First-principles data

crystal; case; theory; remark; energy (enthalpy) relative to AcBbA BcCaB stacking [meV per unit cell]; perpendicular distance between facing atomic planes of neighbouring layers [Å]
a bilayer of α-In2Se3-type In2S3 (fourfold side down) on α-In2Se3-type In2S3 (fourfold side up) in AcBbA AbBcA stacking; under a vertical pressure of 4 GPa, sites lettered from the bottom, anions in capitals; optB86b-vdW; "not checked against measurements; a layer's own planes slip at some shifts, so it may keep its form only by symmetry"; 330.32; 3.244